monoclinic Au₈Al₂Ge (space group C2/m, monoclinic) / DFT (r2SCAN) / average partial charge on gold by Bader partitioning: -0.56 e / average partial charge on aluminum by Bader partitioning: 1.99 e / average partial charge on germanium by Bader partitioning: 0.50 e
hexagonal SrPtO₃ (space group P6₃mc, hexagonal) / DFT (r2SCAN) / average partial charge on strontium by Bader partitioning: 1.68 e / average partial charge on platinum by Bader partitioning: 1.44 e / average partial charge on oxygen by Bader partitioning: -1.04 e
orthorhombic SrCa₃Ni (space group Pmn2₁, orthorhombic) / r²SCAN+rVV10 / average partial charge on strontium by Bader partitioning: 0.92 e / average partial charge on calcium by Bader partitioning: 0.72 e / average partial charge on nickel by Bader partitioning: -3.09 e
trigonal Bi₃PoCl₇ (space group P3m1, trigonal) / r²SCAN+rVV10 / average partial charge on bismuth by Bader partitioning: 1.47 e / average partial charge on polonium by Bader partitioning: -0.19 e / average partial charge on chlorine by Bader partitioning: -0.60 e
BaZn2Ge2 (space group I4/mmm) / DFT (r2SCAN) / average partial charge on barium by Bader partitioning: 1.23 e / average partial charge on zinc by Bader partitioning: -0.09 e / average partial charge on germanium by Bader partitioning: -0.53 e
monoclinic SrVN₂ (space group P2₁/c, monoclinic) / DFT (r2SCAN) / average partial charge on strontium by Bader partitioning: 1.50 e / average partial charge on vanadium by Bader partitioning: 1.70 e / average partial charge on nitrogen by Bader partitioning: -1.60 e
tetragonal MgNi₂RuC (space group P4/mmm, tetragonal) / DFT (r2SCAN) / average partial charge on magnesium by Bader partitioning: 1.60 e / average partial charge on nickel by Bader partitioning: -0.05 e / average partial charge on ruthenium by Bader partitioning: -0.42 e / average partial charge on carbon by Bader partitioning: -1.08 e
tetragonal NbMnIr₂ (space group P4/mmm, tetragonal) / DFT (r2SCAN) / average partial charge on niobium by Bader partitioning: 1.49 e / average partial charge on manganese by Bader partitioning: 0.73 e / average partial charge on iridium by Bader partitioning: -1.11 e
cubic Fe₂TiGa (space group Fm-3m, cubic) / DFT (r2SCAN) / average partial charge on iron by Bader partitioning: -0.41 e / average partial charge on titanium by Bader partitioning: 1.19 e / average partial charge on gallium by Bader partitioning: -0.37 e
Sr3Pd2Al4 (space group C2/m) / DFT (r2SCAN) / average partial charge on strontium by Bader partitioning: 1.33 e / average partial charge on palladium by Bader partitioning: -2.49 e / average partial charge on aluminum by Bader partitioning: 0.25 e
trigonal Ca₂H₂(CN₂) (space group P-3m1, trigonal) / DFT (r2SCAN) / average partial charge on calcium by Bader partitioning: 1.55 e / average partial charge on carbon by Bader partitioning: 1.73 e / average partial charge on nitrogen by Bader partitioning: -1.67 e / average partial charge on hydrogen by Bader partitioning: -0.75 e
Ca2CuGa3 (space group Pmm2) / DFT (r2SCAN) / average partial charge on calcium by Bader partitioning: 1.37 e / average partial charge on copper by Bader partitioning: -0.67 e / average partial charge on gallium by Bader partitioning: -0.69 e
hexagonal Cu₆AgSn (space group P-6m2, hexagonal) / DFT (r2SCAN) / average partial charge on copper by Bader partitioning: -0.01 e / average partial charge on silver by Bader partitioning: -0.17 e / average partial charge on tin by Bader partitioning: 0.24 e
orthorhombic Cu₂Zn₃ (space group Fdd2, orthorhombic) / DFT (r2SCAN) / average partial charge on copper by Bader partitioning: -0.17 e / average partial charge on zinc by Bader partitioning: 0.11 e
monoclinic PbGa₂I₂Br₂ (space group C2/m, monoclinic) / r²SCAN+rVV10 / average partial charge on lead by Bader partitioning: 1.06 e / average partial charge on gallium by Bader partitioning: 0.64 e / average partial charge on iodine by Bader partitioning: -0.54 e / average partial charge on bromine by Bader partitioning: -0.63 e
IrPtBi4 (space group P2/m) / r²SCAN+rVV10 / average partial charge on iridium by Bader partitioning: -0.88 e / average partial charge on platinum by Bader partitioning: -0.88 e / average partial charge on bismuth by Bader partitioning: 0.44 e
tetragonal Li₂RhF₆ (space group P4₂/mnm, tetragonal) / DFT (r2SCAN) / average partial charge on lithium by Bader partitioning: 0.92 e / average partial charge on rhodium by Bader partitioning: 2.03 e / average partial charge on fluorine by Bader partitioning: -0.65 e
Zr2Ni9Ga (space group P4/mmm) / DFT (r2SCAN) / average partial charge on zirconium by Bader partitioning: 1.57 e / average partial charge on nickel by Bader partitioning: -0.40 e / average partial charge on gallium by Bader partitioning: 0.43 e
Ba3Sr2Pd2 (space group C2/m) / DFT (r2SCAN) / average partial charge on barium by Bader partitioning: 0.88 e / average partial charge on strontium by Bader partitioning: 0.67 e / average partial charge on palladium by Bader partitioning: -1.99 e
monoclinic TiTaS₃ (space group P2₁/m, monoclinic) / DFT (r2SCAN) / average partial charge on titanium by Bader partitioning: 1.65 e / average partial charge on tantalum by Bader partitioning: 1.74 e / average partial charge on sulfur by Bader partitioning: -1.13 e
orthorhombic H₂Se (space group Pbcm, orthorhombic) / r²SCAN+rVV10 / average partial charge on hydrogen by Bader partitioning: -0.04 e / average partial charge on selenium by Bader partitioning: 0.07 e
orthorhombic NbRh₅ (space group Cmmm, orthorhombic) / DFT (r2SCAN) / average partial charge on niobium by Bader partitioning: 1.52 e / average partial charge on rhodium by Bader partitioning: -0.30 e
monoclinic Ca₄Fe₃CrO₁₀ (space group P2₁/c, monoclinic) / r²SCAN+U / average partial charge on calcium by Bader partitioning: 1.59 e / average partial charge on iron by Bader partitioning: 1.80 e / average partial charge on chromium by Bader partitioning: 1.86 e / average partial charge on oxygen by Bader partitioning: -1.36 e
Ac2MgSnO6 (space group P21/c) / DFT (r2SCAN) / average partial charge on magnesium by Bader partitioning: 1.76 e / average partial charge on actinium by Bader partitioning: 2.27 e / average partial charge on tin by Bader partitioning: 2.51 e / average partial charge on oxygen by Bader partitioning: -1.47 e
orthorhombic Hf₄PtGa₃ (space group Pmm2, orthorhombic) / DFT (r2SCAN) / average partial charge on hafnium by Bader partitioning: 1.51 e / average partial charge on platinum by Bader partitioning: -2.19 e / average partial charge on gallium by Bader partitioning: -1.28 e
orthorhombic Ca₃InBi₂N (space group Immm, orthorhombic) / r²SCAN+rVV10 / average partial charge on calcium by Bader partitioning: 1.39 e / average partial charge on indium by Bader partitioning: 0.71 e / average partial charge on bismuth by Bader partitioning: -1.57 e / average partial charge on nitrogen by Bader partitioning: -1.76 e
orthorhombic La₈Al₂Sn (space group Immm, orthorhombic) / DFT (r2SCAN) / average partial charge on lanthanum by Bader partitioning: 0.64 e / average partial charge on aluminum by Bader partitioning: -1.64 e / average partial charge on tin by Bader partitioning: -1.88 e
rhombohedral Ag₂Ga₄Al (space group R-3m, rhombohedral) / DFT (r2SCAN) / average partial charge on silver by Bader partitioning: -0.13 e / average partial charge on gallium by Bader partitioning: -0.15 e / average partial charge on aluminum by Bader partitioning: 0.85 e
orthorhombic Fr₃AuI₆ (space group Immm, orthorhombic) / r²SCAN+rVV10 / average partial charge on francium by Bader partitioning: 0.82 e / average partial charge on gold by Bader partitioning: 0.09 e / average partial charge on iodine by Bader partitioning: -0.43 e
MgAu5 (space group P-62m) / DFT (r2SCAN) / average partial charge on magnesium by Bader partitioning: 1.65 e / average partial charge on gold by Bader partitioning: -0.33 e
Mg4Au2In (space group R-3m) / DFT (r2SCAN) / average partial charge on magnesium by Bader partitioning: 1.54 e / average partial charge on gold by Bader partitioning: -2.69 e / average partial charge on indium by Bader partitioning: -0.76 e
orthorhombic CaPdAs₂ (space group Cmcm, orthorhombic) / DFT (r2SCAN) / average partial charge on calcium by Bader partitioning: 1.44 e / average partial charge on palladium by Bader partitioning: -0.36 e / average partial charge on arsenic by Bader partitioning: -0.54 e